Calculations on ScRa₂O₃F (space group I4mm) with r²SCAN yield a ⟨q_Bader⟩(Ra) of 1.60 e, a ⟨q_Bader⟩(Sc) of 2.03 e, a ⟨q_Bader⟩(O) of -1.45 e and a ⟨q_Bader⟩(F) of -0.89 e.

With r²SCAN, we obtain for Pt₇Nb (space group C2/m) a ⟨q_Bader⟩(Nb) of 1.75 e and a ⟨q_Bader⟩(Pt) of -0.25 e.

With r²SCAN, we obtain for Bi₂Rh₂La (space group P4/nmm) a ⟨q_Bader⟩(La) of 1.58 e, a ⟨q_Bader⟩(Rh) of -0.79 e and a ⟨q_Bader⟩(Bi) of 0.00 e.

With r²SCAN, we obtain for TiFeRuRh (space group F-43m) a ⟨q_Bader⟩(Ti) of 1.50 e, a ⟨q_Bader⟩(Fe) of 0.52 e, a ⟨q_Bader⟩(Ru) of -0.94 e and a ⟨q_Bader⟩(Rh) of -1.08 e.

With r²SCAN, we obtain for CuThSi (space group P6̄m2) a ⟨q_Bader⟩(Th) of 1.73 e, a ⟨q_Bader⟩(Cu) of -0.76 e and a ⟨q_Bader⟩(Si) of -0.97 e.

With r²SCAN, we obtain for SmIrIn (space group P-62m) a ⟨q_Bader⟩(Sm) of 1.54 e, a ⟨q_Bader⟩(Ir) of -1.72 e and a ⟨q_Bader⟩(In) of 0.19 e.

Calculations on HfTi2Pd4As4 (space group Pm) with r²SCAN yield a ⟨q_Bader⟩(Hf) of 1.80 e, a ⟨q_Bader⟩(Ti) of 1.46 e, a ⟨q_Bader⟩(Pd) of -0.45 e and a ⟨q_Bader⟩(As) of -0.73 e.

Calculations on SnIn₉Mg₂ (space group P4/mmm) with r²SCAN yield a ⟨q_Bader⟩(Mg) of 1.42 e, a ⟨q_Bader⟩(In) of -0.30 e and a ⟨q_Bader⟩(Sn) of -0.12 e.

With r²SCAN, we obtain for Al₇PdCa₂ (space group P4̄m2) a ⟨q_Bader⟩(Ca) of 1.37 e, a ⟨q_Bader⟩(Pd) of -1.94 e and a ⟨q_Bader⟩(Al) of -0.11 e.

With r²SCAN, we obtain for delta-SrSiO₃ a ⟨q_Bader⟩(Sr) of 1.67 e, a ⟨q_Bader⟩(Si) of 3.30 e and a ⟨q_Bader⟩(O) of -1.66 e.

Calculations on PtV₁₂Si₃ (space group Pmmm) with r²SCAN yield a ⟨q_Bader⟩(V) of 0.56 e, a ⟨q_Bader⟩(Pt) of -2.31 e and a ⟨q_Bader⟩(Si) of -1.48 e.

With r²SCAN, we obtain for GaZnCuCo (space group P4mm) a ⟨q_Bader⟩(Co) of -0.24 e, a ⟨q_Bader⟩(Cu) of -0.17 e, a ⟨q_Bader⟩(Zn) of 0.18 e and a ⟨q_Bader⟩(Ga) of 0.23 e.

Calculations on PdMg₂Sr₂ (space group C2/c) with r²SCAN yield a ⟨q_Bader⟩(Sr) of 1.18 e, a ⟨q_Bader⟩(Mg) of 0.33 e and a ⟨q_Bader⟩(Pd) of -3.01 e.

Calculations on RbOsHBr6 (space group P1) with r2SCAN+rVV10 yield a ⟨q_Bader⟩(Rb) of 0.87 e, a ⟨q_Bader⟩(Os) of 1.12 e, a ⟨q_Bader⟩(H) of 0.28 e and a ⟨q_Bader⟩(Br) of -0.38 e.

Calculations on ZnCa₂Sr (space group P4mm) with r²SCAN yield a ⟨q_Bader⟩(Sr) of 1.08 e, a ⟨q_Bader⟩(Ca) of 0.41 e and a ⟨q_Bader⟩(Zn) of -1.91 e.

With r2SCAN+U, we obtain for NaPuWO₈Se (space group I4̄) a ⟨q_Bader⟩(Na) of 0.91 e, a ⟨q_Bader⟩(Pu) of 2.30 e, a ⟨q_Bader⟩(W) of 3.06 e, a ⟨q_Bader⟩(Se) of 2.99 e and a ⟨q_Bader⟩(O) of -1.16 e.

Calculations on In₂Cu₂O₅ (space group Pna2₁) with r²SCAN yield a ⟨q_Bader⟩(Cu) of 1.13 e, a ⟨q_Bader⟩(In) of 1.96 e and a ⟨q_Bader⟩(O) of -1.24 e.

Calculations on Ga₃Pt₂Y (space group C2/m) with r²SCAN yield a ⟨q_Bader⟩(Y) of 1.83 e, a ⟨q_Bader⟩(Pt) of -1.46 e and a ⟨q_Bader⟩(Ga) of 0.37 e.

Calculations on CuSe₂O₅ (space group P2₁/c) with r2SCAN+U yield a ⟨q_Bader⟩(Cu) of 1.30 e, a ⟨q_Bader⟩(Se) of 2.09 e and a ⟨q_Bader⟩(O) of -1.09 e.

Calculations on LuBi2O4I (space group P4/mmm) with r²SCAN yield a ⟨q_Bader⟩(Lu) of 2.27 e, a ⟨q_Bader⟩(Bi) of 1.83 e, a ⟨q_Bader⟩(O) of -1.32 e and a ⟨q_Bader⟩(I) of -0.65 e.

With r²SCAN, we obtain for RuLaO₄F (space group C2/m) a ⟨q_Bader⟩(La) of 2.32 e, a ⟨q_Bader⟩(Ru) of 2.16 e, a ⟨q_Bader⟩(O) of -0.93 e and a ⟨q_Bader⟩(F) of -0.78 e.

With r2SCAN+U+rVV10, we obtain for Cr(BF4)2 (space group C2/m) a ⟨q_Bader⟩(Cr) of 1.66 e, a ⟨q_Bader⟩(B) of 2.52 e and a ⟨q_Bader⟩(F) of -0.84 e.

Calculations on HgPd₆Ti (space group P4/mmm) with r²SCAN yield a ⟨q_Bader⟩(Ti) of 1.61 e, a ⟨q_Bader⟩(Pd) of -0.28 e and a ⟨q_Bader⟩(Hg) of 0.09 e.

With r²SCAN, we obtain for Ca2Pt3Ge5 (space group Cmc21) a ⟨q_Bader⟩(Ca) of 1.38 e, a ⟨q_Bader⟩(Pt) of -1.19 e and a ⟨q_Bader⟩(Ge) of 0.16 e.

With r²SCAN, we obtain for ordered AgTe₀.₅Se₁.₅ (space group Immm) a ⟨q_Bader⟩(Ag) of 0.41 e, a ⟨q_Bader⟩(Te) of 0.70 e and a ⟨q_Bader⟩(Se) of -0.50 e.

Calculations on KSbF₅ (space group Cm) with r²SCAN yield a ⟨q_Bader⟩(K) of 0.92 e, a ⟨q_Bader⟩(Sb) of 2.79 e and a ⟨q_Bader⟩(F) of -0.74 e.

Calculations on C₁₅H₈BrCl₂FO (space group Pc) with r2SCAN+rVV10 yield a ⟨q_Bader⟩(C) of 0.11 e, a ⟨q_Bader⟩(H) of 0.08 e, a ⟨q_Bader⟩(O) of -1.16 e, a ⟨q_Bader⟩(Br) of -0.03 e, a ⟨q_Bader⟩(Cl) of -0.21 e and a ⟨q_Bader⟩(F) of -0.69 e.

With r²SCAN, we obtain for CuNi₁₄Nb (space group P4/mmm) a ⟨q_Bader⟩(Nb) of 1.22 e, a ⟨q_Bader⟩(Ni) of -0.09 e and a ⟨q_Bader⟩(Cu) of 0.09 e.

With r²SCAN, we obtain for In₁₄Ca₁₃ (space group C2/m) a ⟨q_Bader⟩(Ca) of 1.32 e and a ⟨q_Bader⟩(In) of -1.22 e.

Calculations on Ni₂MnMg₂ (space group Immm) with r²SCAN yield a ⟨q_Bader⟩(Mg) of 1.55 e, a ⟨q_Bader⟩(Mn) of 0.00 e and a ⟨q_Bader⟩(Ni) of -1.55 e.

Calculations on NbAlBa₂O₆ (space group R3̄m) with r²SCAN yield a ⟨q_Bader⟩(Ba) of 1.60 e, a ⟨q_Bader⟩(Al) of 2.58 e, a ⟨q_Bader⟩(Nb) of 2.78 e and a ⟨q_Bader⟩(O) of -1.43 e.

With r²SCAN, we obtain for V₄Nb₂Si₃C₃ (space group C2/c) a ⟨q_Bader⟩(Nb) of 1.42 e, a ⟨q_Bader⟩(V) of 1.23 e, a ⟨q_Bader⟩(Si) of -0.82 e and a ⟨q_Bader⟩(C) of -1.76 e.